optB88-vdW predicts that La<sub>4</sub>Pt<sub>3</sub>Zn (Pmm2, #25) has a density of states N(E) averaged over approximately E<sub>F</sub> ± 0.4 eV of 0.828 states/eV per atom.